Calculations on CuSn₄ in Ccce with LDA yield a cell volume per atom of 22.8 Å³/atom.